[vdW-DF3-opt1] Sr4SSe3 (P2/c), (110) surface, 11.0 Å film: electron affinity = 2.4 eV
[LDA] Cl3Co (P-31m), 2D sheet, 4 monolayers: electron affinity = 5.7 eV
[HLE17] Br2SeSr2 (R-3m), 2D sheet, 1 layer thick: electron affinity = 3.8 eV
[HSE06+D3] Se2Te (C2/m), 2D sheet, 1 layer thick: electron affinity = 3.6 eV
[PBEsol] CdZn2S3 (Imm2), (100) surface, 3.9 Å film: electron affinity = 3.5 eV
[optB88-vdW] MgInVCl6 (P312), (11-20) surface, 6.3 Å film: electron affinity = 5.3 eV
[HISS] CdClI, point defect F_Cl in a sheet, 1 in every 12 substituted (remark: doubtful): electron affinity = 3.1 eV
[PBEsol] Cs2LiFeCl6, (110) film, about 14 Å thick (remark: not the ground state): electron affinity = 5.9 eV
[MS-B86bl] Se6TeTi2 (C2/m), 2D sheet, 2 monolayers: electron affinity = 5.0 eV
[LDA] MgS3Te2Zn4(11-20) surface (R3m), 6.0 Å thick: electron affinity = 3.6 eV
[HISS] As4GaIn4Sb(010) surface (Cm), 8.6 Å thick: electron affinity = 3.7 eV
[r2SCAN] Ga3Al2P3Sb2 (R3m), (11-20) surface, 6.1 Å film: electron affinity = 4.8 eV
[vdW-DF2] Cd3Hg2S2Te3 (R3m), (11-20) surface, 6.6 Å film: electron affinity = 4.1 eV
[HSEsol] ordered Hg0.5Zn0.5Te(100) surface (Pna21), 7.7 Å thick: electron affinity = 3.8 eV
[LDA] Cl2IRbSn(110) surface (P21/m), 9.2 Å thick: electron affinity = 3.2 eV
[LDA] PtS2Cl2 (C2/m), sheet, 3 layers: electron affinity = 6.3 eV
[r2SCAN] ordered InP0.5As0.5(100) surface (Pmn21), 8.5 Å thick: electron affinity = 3.9 eV
[HSE12] CaPb2Te3(010) surface (Immm), 6.4 Å thick: electron affinity = 2.8 eV
[r2SCAN] Cl2MoO2, point defect N_O (site 2 of 2) in a sheet, 1 in every 8 substituted: electron affinity = 7.5 eV
[PBEsol] GeMoO4(110) surface (I41md), 6.8 Å thick: electron affinity = 5.1 eV
[mBEEF] AlCl3, sheet: electron affinity = 2.1 eV
[HSE06] AgCuIn2S4(100) surface (I-42m), 8.5 Å thick: electron affinity = 5.1 eV
[PBEsol] BrCsI2(001) surface (Pnma), 14.5 Å thick: electron affinity = 4.0 eV
[PBEsol] CdPb2STe2(11-20) surface (P-3m1), 8.7 Å thick: electron affinity = 3.9 eV